Simulation summary

r2SCAN meta-GGA predicts that TaCo$_6$Ag$_5$ (Cmmm, #65) has an average volume per atom of 14.4 Å3/atom.
GGA-PBEsol gives Y4Ir3Au (P4/mmm) (at 3 GPa) an average volume per atom of 19.7 Å3/atom.